Calculated properties

Q: What does RPBE give for the (010) surface of Ca2Ga2O5 (Ima2) (remark: on (010), with the saddle 0.61 eV below the gas)?
A: The barrier to splitting gaseous NH3 in RPBE is 0.00 eV.

Task: estimate the RPBE result for the (101̄1) face of molybdenum phosphide MoP (P6̄m2) (remark: on the Mo side of (10−11), nearest to Mo).
Answer: barrier to splitting gaseous NH3 in RPBE 0.41 eV, barrier to splitting adsorbed NH3 in RPBE 1.12 eV, transition-state energy for splitting NH3 in RPBE 0.41 eV and energy of NH3's fragments side by side in RPBE -1.29 eV